* Sr2BiIn3O8 (R3m): r2SCAN (remark: signs depend on the cell's orientation) Pockels coefficient r33 -7.24 pm/V, Pockels coefficient r13 -1.81 pm/V, Pockels coefficient r22 -0.99 pm/V, Pockels coefficient r51 -0.95 pm/V
* iron orthosilicate olivine: r²SCAN+U specific heat at constant volume at 298 K 0.617 J g⁻¹ K⁻¹
* Li₃AlN₂ (lithium aluminum nitride) (Ia3̄, no. 206), electron carriers: HSE06 with spin–orbit coupling Seebeck coefficient at 600 K and a carrier concentration of 1e+18 cm⁻³ -558 μV K⁻¹, Seebeck coefficient at 600 K and a carrier concentration of 1e+19 cm⁻³ -361 μV K⁻¹, Seebeck coefficient at 600 K and a carrier concentration of 1e+20 cm⁻³ -176 μV K⁻¹, Seebeck coefficient at 600 K and a carrier concentration of 1e+21 cm⁻³ -51 μV K⁻¹
* rubidium manganese phosphide (RbMnP) (P4/nmm, no. 129), at 600 kelvin: r²SCAN+rVV10 cubic-to-harmonic force ratio in percent at classical thermal displacements 30, four-phonon percentage of the total scattering rate of heat-carrying phonons 17, percentage of κ_lat carried by phonon coherences 3